formula & symmetry & system & functional & surface energy σ [J m-2] \\
\hline
Ba3Al2Si2 & Immm & (010) surface, 12.5 Å film & GGA-PBEsol & 0.8 \\
ordered InP$_{0.6}$As$_{0.4}$(010) surface & Cm, No. 8 & 4.3 Å film & GGA-PBE & 0.4 \\
GaAlP2 & P3m1 & (11-20) surface, 9.6 Å film & r2SCAN meta-GGA & 0.9 \\
FeB-type MnB & Pnma & (001) surface, 6.1 Å film & GGA-PBEsol & 3.7 \\